At the hybrid DFT (HSE06) level, substitutional manganese (Mn<sub>Si</sub>) in elemental silicon (global-minimum configuration found for each charge state) shows an elastic dipole P at charge +1, Fermi level at the valence band maximum, with P<sub>ij</sub> = P δ<sub>ij</sub> (positive for expansion of the host) of 3.8 eV.